compound, space group, theory, result
Ca2HfZrP4, P2/m, rev-vdW-DF2, density of states within about 0.4 eV of the Fermi level 0.150 states/eV per atom
CaZrZnGa, F-43m, LDA, energy of formation -0.27 eV per atom